RPBE//rev-vdW-DF2 predicts that AlH(CH3)2* → AlH(CH3)* + CH3* on Cp-precovered (3.7 nm⁻²) Al/Ni-terminated NiAl(110) (1.64 nm² cell) (remark: this method puts whole depositions too far uphill; the layer rearranges into a higher form than its reference, and a lower one may exist) has a ΔE_r (each adsorbed species calculated separately) of 0.55 eV. harmonic transition-state theory on RPBE//rev-vdW-DF2 predicts that H transfer to the surface (CoH(PF3)4* → Co(PF3)4* + H*) on the Si-terminated CoSi2(111) slab with a preadsorbed I layer of 4.7 atoms nm⁻² (1.49 nm² cell) (remark: may be too fast, as any rise to the separated fragments isn't counted; the reactant is unbound in this method, so this means little) has a log10 of the forward rate coefficient in s⁻¹ at 200 °C of -6.3, a log10 of the forward rate coefficient in s⁻¹ at 300 °C of -3.1 and a log10 of the forward rate coefficient in s⁻¹ at 400 °C of -0.7.